Calculated properties

Within r²SCAN, an H atom (neighbours Zn at 1.72 Å (which has 3 O), Zn at 1.73 Å (3 O); nearest O at 2.54 and 2.77 Å) at an O vacancy holding one H (charge 0; as H on metal; the missing O was bonded to 1 In, 1 Ga and 2 Zn; nearest metals Ga at 1.8 Å, Zn at 1.9 Å, Zn at 2.2 Å, In at 2.4 Å and Zn at 3.4 Å) in a-InGaZnO4 (cooling rate 270 K/ps) (remark: not checked against measurements; a learned potential made the glass; it may ionize in a larger cell; this form is never the stable one in HSE06) is found to have an isotropic hyperfine constant A_iso of ¹H of 107 MHz, an A_min(¹H) (hyperfine principal value of smallest magnitude) of 104 MHz, an intermediate-magnitude principal value of the ¹H hyperfine tensor of 105 MHz and a largest-magnitude principal value of the ¹H hyperfine tensor of 113 MHz.